Calculated properties

Compound, Case, Functional, Remark, Result
hydroxylated monoclinic HfO2 (001) facet with 7.6 μ-OH groups per nm², "C atom (bonded to 3 H and N; one of 8 alike) of intact adsorbed Hf(NMe2)4, coverage 0.95 per nm²", r2SCAN on r2SCAN+rVV10 geometries, "at best metastable, as a reacted form is lower", atoms-in-molecules (AIM) charge on C in the ground state 0.32 e; atoms-in-molecules (AIM) charge on C with the core vacancy present and its charge counted -0.77 e; adsorbate's uptake of Bader electrons in response to core ionisation (overstates the charge transfer) 0.16; max–min spread in initial-state C 1s chemical shifts among like atoms 0.31 eV
"amorphous SiO2 after drying, with 1.4 free OH/nm² and exposed, strained Si centers", "C atom (bonded to 3 H and C; one of 4 alike) of intact adsorbed Zr(NEtMe)4, coverage 0.69 per nm²", r2SCAN on r2SCAN+rVV10 geometries, "one small patch, and a learned potential made the glass; the surface is metastable, as it has a lower form; at best metastable, as a reacted form is lower", atoms-in-molecules (AIM) charge on C in the ground state 0.00 e; atoms-in-molecules (AIM) charge on C with the core vacancy present and its charge counted -1.12 e; adsorbate's uptake of Bader electrons in response to core ionisation (overstates the charge transfer) 0.07; max–min spread in initial-state C 1s chemical shifts among like atoms 0.25 eV
pristine W(110), "C atom (bonded to 2 H, C and Al, and to W of the surface; C-C 1.53 Å, C-Al 1.99 Å, C-surface W 2.77 Å; one of 2 alike) of intact adsorbed AlEt3, coverage 0.88 per nm²", r2SCAN on r2SCAN+rVV10 geometries, "at best metastable, as a reacted form is lower", atoms-in-molecules (AIM) charge on C in the ground state -0.68 e; atoms-in-molecules (AIM) charge on C with the core vacancy present and its charge counted -1.33 e; adsorbate's uptake of Bader electrons in response to core ionisation (overstates the charge transfer) 0.59; max–min spread in initial-state C 1s chemical shifts among like atoms 0.12 eV
bare hexagonal La2O3(0001), "C atom (bonded to O and 2 C) of intact adsorbed acetylacetone (enol), coverage 0.83 per nm²", r2SCAN on r2SCAN+rVV10 geometries, "at best metastable, as a reacted form is lower; a little less sure, as it converged slowly", atoms-in-molecules (AIM) charge on C with the core vacancy present and its charge counted -0.49 e; adsorbate's uptake of Bader electrons in response to core ionisation (overstates the charge transfer) 0.22